Calculated properties

Crystal & Theory & Remark & Result \\
\hline
bcc W (110) contact on WS2 (0001) & r2SCAN+rVV10 with HSE06 band edges & this method failed a lab check: a barrier's change between two metals on one substrate & Ec − EF at the interface 0.60 eV; EF − Ev at the interface 0.90 eV \\
Nb5Te4 on SiGe(001) & DFT-r2SCAN & - & interfacial energy 0.69 J m⁻² \\